Simulation summary

## Ga2InP3 (space group I-4m2, No. 119)
r²SCAN+D3(BJ) results
lowest ω_opt(Γ) (< 0 if imaginary): 76.50 1/cm
one-third of the trace of the high-frequency dielectric tensor: 9.471
long-wavelength index of refraction (isotropic average): 3.078

## Fe3Sn (space group Pm-3m)
r2SCAN results
lowest ω_opt(Γ) (< 0 if imaginary): 150.1 1/cm

## K3Ba (space group Fm-3m, No. 225)
PBE results
lowest ω_opt(Γ) (< 0 if imaginary): 56.92 1/cm

## ZrHf2Se6 (space group P-3m1, No. 164), +0.8% biaxial strain in the (0001) plane
SevenNet-0+D3(BJ) (machine-learned potential) results
lowest ω_opt(Γ) (< 0 if imaginary): 18.43 1/cm